Simulation summary

With DFT (PBEsol), we obtain for the band of the bend of SiH bonded to three Si (2 modes per cell) at the reacting site after the step PH3(g) → PH2* + H* (at two neighbouring top atoms (bare Si and bare Si)) on otherwise H-terminated Si(111) (cell covering 1.2 square nanometres) (remark: not checked against measurements; the product may have lower forms) an IR intensity per cell from the dynamic dipole normal to the surface of 0.0 km/mol.
With DFT (PBEsol), we obtain for the band of the bend of CH bonded to two C and Hf (mixed with the C-C stretch of CH bonded to two C and Hf; the 3rd highest in wavenumber of 6 such; 2 modes per cell) at the reacting site after the step O-Hf(C5H5)(NMe2)2* → O-HfH(C5H5)(NMe2)* + MeN=CH2 (earlier: HfCp(NMe2)3 binds at O-H and loses NMe2 as HNMe2) on hydroxylated (101) face of α-cristobalite SiO2 with 4.9 OH nm⁻² present as single silanols (cell covering 1.6 square nanometres) (remark: not checked against measurements; the product may have lower forms; rough, from few k-points) an I_IR per cell (in-plane, x + y) of 13 km/mol.
With r2SCAN+rVV10, we obtain for the band of the N-H stretch of weakly hydrogen-bonded NH2 bonded to Hf and Si (the higher in wavenumber of 2 such; one mode per cell) at the reacting site after the step N-HfCl3* + NH3 → N-HfCl2(NH2)* + HCl (earlier: HfCl4 binds at N-H and loses Cl as HCl) on (0001) surface of β-Si3N4 bearing 6.0 NH2 and 6.0 NH per square nanometer (cell covering 1.5 square nanometres) (remark: not checked against measurements; the product may have lower forms) an IR intensity per cell from the dynamic dipole normal to the surface of 10 km/mol.